Computed values

[r2SCAN] Zr2Sn in P63/mmc: N(E) within ~0.4 eV of EF = 0.561 states/eV per atom
[HSE06+D3(BJ)] TaW3S8 in Imm2, neutral W vacancy (site 2 of 2), 24-atom cell: N(E) within ~0.4 eV of EF = 0.167 states/eV per atom
[r2SCAN] Cu3Au-type MnNi3, In_Mn center, 1 in 8: N(E) within ~0.4 eV of EF = 0.629 states/eV per atom, spin polarization ratio near the Fermi energy = -31.51 %, net spin magnetisation per cell = 39.46 μ_B, max. atomic spin moment ms = 3.642 μ_B
[r2SCAN+SOC] Sr2CaCu2 in P4/mbm, No. 127, Ar_i^0 center, 30-atom cell: N(E) within ~0.4 eV of EF = 0.663 states/eV per atom
[HSE06] Nb2RhAl3 in P63/mmc, No. 194, Nb_Al^0 center, 36-atom cell: N(E) within ~0.4 eV of EF = 0.446 states/eV per atom
[HSE06] La3Rh9B2Sb in P-3m1, No. 164: N(E) within ~0.4 eV of EF = 0.458 states/eV per atom
[r2SCAN] Sn3Ge11 in R3m, No. 160, Al_Sn center (site 2 of 3), 1 in 9: N(E) within ~0.4 eV of EF = 0.098 states/eV per atom
[HSE03] Heusler TiPd2Al, Mo_Ti center, 1 in 8: N(E) within ~0.4 eV of EF = 0.589 states/eV per atom